DFT results

1. CrCaF$_5$ in No. 15: r²SCAN+U phonon free energy at 50 K 54 meV per atom, phonon free energy at 100 K 52 meV per atom, phonon free energy at 200 K 40 meV per atom, phonon free energy at 298 K 20 meV per atom, phonon free energy at 600 K -80 meV per atom, phonon free energy at 1000 K -270 meV per atom
2. Y$_2$Te$_2$S in No. 72: r²SCAN+rVV10 average phonon frequency of the Y atoms 131 1/cm, average phonon frequency of the Te atoms 98 1/cm, average phonon frequency of the S atoms 235 1/cm
3. Al$_2$O$_3$ in No. 12, at 300 K: DFT-r2SCAN frequency at which the normalised accumulated lattice thermal conductivity reaches 50% 117 1/cm, frequency at which the normalised accumulated lattice thermal conductivity reaches 90% 214 1/cm
4. Li$_3$BN$_2$ in No. 14, at 300 K: DFT-r2SCAN a-axis κ$_{ph}$ within one 100 nm crystallite 2.6 W/(m·K), κ$_L$ ∥ b (within one 100 nm grain) 1.9 W/(m·K), single-grain lattice thermal conductivity κ$_l$ (c axis, 100 nm grain) 2.5 W/(m·K)
5. InMgHo in No. 189, positive charge carriers (holes): r²SCAN + SOC (remark: The undoped crystal's own electrons and holes change the coefficient by 10 μV/K or more up to 10²⁰ per cm³ at 300 K, up to 10²¹ at 600 K and up to 10²¹ at 900 K, and the second set's often at heavier doping and lower temperature too. Those values, of which some even have their sign reversed, hang on the overlap, and on giving electrons and holes the same relaxation time. r2SCAN can close a real gap. In the DFT code and without spin-orbit coupling, HSE06 gives these bands no gap) thermoelectric power at 300 K and a carrier density of 1e+18 cm⁻³ -14 μV/K, thermoelectric power at 300 K and a carrier density of 1e+19 cm⁻³ -14 μV/K, thermoelectric power at 300 K and a carrier density of 1e+20 cm⁻³ -14 μV/K, thermoelectric power at 300 K and a carrier density of 1e+21 cm⁻³ 20 μV/K
6. Gd$_5$As$_2$O$_{10}$I in No. 12: DFT-r2SCAN phonon free energy at 50 K 53 meV per atom, phonon free energy at 100 K 51 meV per atom, phonon free energy at 200 K 37 meV per atom, phonon free energy at 298 K 16 meV per atom, phonon free energy at 600 K -90 meV per atom, phonon free energy at 1000 K -286 meV per atom
7. La4N2Te3 in Pnma: r²SCAN and r²SCAN+rVV10 highest infrared-active longitudinal optical mode frequency 542 1/cm
8. LaSrAsTe in No. 160, at 300 K: r²SCAN+rVV10 frequency at which the normalised accumulated lattice thermal conductivity reaches 50% 61 1/cm, frequency at which the normalised accumulated lattice thermal conductivity reaches 90% 102 1/cm
9. Zn$_2$CdTe$_3$ in No. 9: r²SCAN and r²SCAN+rVV10 refractive index for light polarized at θ = 29° from z and φ = 180° from x 2.777, index of refraction for b-polarized light 2.790, refractive index for light polarized at θ = 61° from z and φ = 0° from x 2.790
10. Ru2Ge3 in P-4c2: DFT-r2SCAN position of the strongest infrared absorption band 313 1/cm, I$_{IR}$ of the strongest band 687 km/mol, total infrared intensity 4485 km/mol, highest infrared-active longitudinal optical mode frequency 351 1/cm
11. double perovskite IrMgEu$_2$O$_6$: PBEsol+U ε$_∞$ 7.41, lattice contribution to the static dielectric constant 12.3, refractive index 2.72, double refraction 0.388, normal-incidence reflectivity from ε$_∞$ 0.214, electronic part of the polarisability (α$_{el}$) 19.1 Å³ per formula unit
12. Ga$_2$Cu$_2$Te$_3$Se in No. 5: r²SCAN+rVV10 and r²SCAN average ion-clamped dielectric constant 11.16
13. Bi$_2$Se$_3$ in No. 12, CB electrons: HSE06 + SOC thermoelectric power at 600 K and a carrier density of 1e+18 cm⁻³ -444 μV/K, thermoelectric power at 600 K and a carrier density of 1e+19 cm⁻³ -269 μV/K, thermoelectric power at 600 K and a carrier density of 1e+20 cm⁻³ -113 μV/K
14. In$_3$TlS$_5$ in No. 12, CB electrons: HSE06 + SOC thermoelectric power at 600 K and a carrier density of 1e+18 cm⁻³ -625 μV/K, thermoelectric power at 600 K and a carrier density of 1e+19 cm⁻³ -428 μV/K, thermoelectric power at 600 K and a carrier density of 1e+20 cm⁻³ -243 μV/K, thermoelectric power at 600 K and a carrier density of 1e+21 cm⁻³ -95 μV/K
15. Nd$_3$NaGeS$_7$ in No. 173: DFT-r2SCAN powder SHG coefficient 3.14 pm/V, d$_{max}$ for E(2ω) ∥ E(ω) 3.62 pm/V, Miller's ratio 0.019 pm/V
16. La2Mo3O12 in P-421m: DFT-r2SCAN dimensionless Fröhlich coupling strength for electrons 5.36, polaron binding energy E$_{pol}$ (electron) 287 meV, e⁻ polaron eff. mass 10 m0, effective LO phonon energy ħω_LO 49 meV
17. Ga$_3$AsSe$_3$ in No. 8: r²SCAN+rVV10 phonon cutoff frequency 307 1/cm, maximum ω$_{LO}$(Γ) 307 1/cm, mean phonon frequency 166 1/cm, Debye temperature θ$_D$ from the average phonon frequency 319 K, largest gap in the vibrational density of states (VDOS) 19 1/cm, zero-point energy (ZPE) 31.0 meV per atom
18. CrGa$_2$NiO$_6$ in No. 15, at 300 K: r²SCAN+U a-axis κ$_{ph}$ within one 100 nm crystallite 6.4 W/(m·K), κ$_L$ ∥ b (within one 100 nm grain) 7.5 W/(m·K), single-grain lattice thermal conductivity κ$_l$ (c axis, 100 nm grain) 12 W/(m·K)
19. Ru$_3$TiO$_8$ in No. 71: DFT-r2SCAN magnetization M 0.00 μB/atom
20. 15R-SiC in No. 160, positive charge carriers (holes): HSE06 + SOC thermoelectric power at 900 K and a carrier density of 1e+18 cm⁻³ 734 μV/K, thermoelectric power at 900 K and a carrier density of 1e+19 cm⁻³ 536 μV/K, thermoelectric power at 900 K and a carrier density of 1e+20 cm⁻³ 339 μV/K, thermoelectric power at 900 K and a carrier density of 1e+21 cm⁻³ 152 μV/K
21. RbMnF$_4$·H$_2$O in No. 15: r²SCAN+U Rb RMS displacement per axis at 0 K 0.055 Å, Mn RMS displacement per axis at 0 K 0.045 Å, O RMS displacement per axis at 0 K 0.076 Å, H RMS displacement per axis at 0 K 0.145 Å, F RMS displacement per axis at 0 K 0.072 Å
22. NaCaMn2(HPO4)2(PO4) in C2/c, at 600 K: r²SCAN+U third-order force as a percentage of the second-order force for classical thermal displacements 20, four-phonon percentage of the total scattering rate of heat-carrying phonons 24, percentage contribution of tunneling to thermal conductivity 52
23. Au$_2$SrF$_{12}$ in No. 115, CB electrons: r²SCAN + SOC thermoelectric power at 300 K and a carrier density of 1e+18 cm⁻³ -598 μV/K, thermoelectric power at 300 K and a carrier density of 1e+19 cm⁻³ -401 μV/K, thermoelectric power at 300 K and a carrier density of 1e+20 cm⁻³ -221 μV/K, thermoelectric power at 300 K and a carrier density of 1e+21 cm⁻³ -95 μV/K
24. RuAlSr$_4$O$_8$ in No. 65, at 600 K: DFT-r2SCAN third-order force as a percentage of the second-order force for classical thermal displacements 19, four-phonon percentage of the total scattering rate of heat-carrying phonons 13, percentage contribution of tunneling to thermal conductivity 16
25. CuY$_2$P$_2$O in No. 12: DFT-r2SCAN root-mean-square displacement of phosphorus atoms along a at 298 K 0.073 Å, rms displacement u$_{rms}$ of P along [010] at T = 298 K 0.078 Å, rms thermal displacement of P atoms parallel to c at 298 K 0.081 Å, root-mean-square displacement of oxygen atoms along a at 298 K 0.085 Å, rms displacement u$_{rms}$ of O along [010] at T = 298 K 0.074 Å, rms thermal displacement of O atoms parallel to c at 298 K 0.082 Å
26. P$_4$ON$_6$ in No. 58, CB electrons: r²SCAN + SOC largest ratio of power factor to scattering time at 300 K 13 ×10¹⁰ W/(m K² s), largest ratio of power factor to scattering time at 600 K 31 ×10¹⁰ W/(m K² s), largest ratio of power factor to scattering time at 900 K 51 ×10¹⁰ W/(m K² s)
27. SnRhCuSe$_4$ in No. 74: DFT-r2SCAN Cu RMS displacement per axis at 0 K 0.051 Å, Rh RMS displacement per axis at 0 K 0.033 Å, Sn RMS displacement per axis at 0 K 0.037 Å, Se RMS displacement per axis at 0 K 0.039 Å
28. double perovskite SmBa$_2$SbO$_6$, CB electrons: r²SCAN + SOC thermoelectric power at 300 K and a carrier density of 1e+18 cm⁻³ -380 μV/K, thermoelectric power at 300 K and a carrier density of 1e+19 cm⁻³ -194 μV/K, thermoelectric power at 300 K and a carrier density of 1e+20 cm⁻³ -97 μV/K, thermoelectric power at 300 K and a carrier density of 1e+21 cm⁻³ -43 μV/K
29. AgLaO$_3$ in No. 57, positive charge carriers (holes): r²SCAN + SOC (remark: The undoped crystal's own electrons and holes change the coefficient by 10 μV/K or more up to 10¹⁸ per cm³ at 900 K, and the second set's often at heavier doping and lower temperature too. Those values hang on the gap, and on giving electrons and holes the same relaxation time. r2SCAN usually makes a gap too narrow. HSE06 gives these bands a gap of 2.71 eV) largest ratio of power factor to scattering time at 300 K 13 ×10¹⁰ W/(m K² s), largest ratio of power factor to scattering time at 600 K 24 ×10¹⁰ W/(m K² s), largest ratio of power factor to scattering time at 900 K 27 ×10¹⁰ W/(m K² s)
30. double perovskite ScNaCs$_2$F$_6$: DFT-r2SCAN (remark: The zero-point shift is larger than 1.5 eV, far beyond any that we have tested, so it's doubtful) thermal expansion contribution to the band gap temperature coefficient at 300 K -0.11 meV/K, lattice expansion contribution to the zero-point renormalization of the band gap -8 meV, implicit (lattice dilation) shift of E$_g$ at 300 K from its static-lattice value -26 meV
31. chenite (Pb$_4$CuS$_2$O$_{14}$H$_6$): DFT-r2SCAN convex hull distance ΔE$_{hull}$ 0.0 meV per atom, cohesive energy per atom 4.09 eV per atom, crystallographic density D$_x$ 5.96 g/cc, ΔH$_f$ (incl. SOC) -1.265 eV per atom; vs expt.: density 5.98 g/cm³ (chenite, single crystal, measured specific gravity)
32. ZrSiSe in P4/nmm: DFT-r2SCAN T$_c$ assuming an effective Coulomb repulsion μ* of 0.10 0.00 K, T$_c$ assuming an effective Coulomb repulsion μ* of 0.16 0.00 K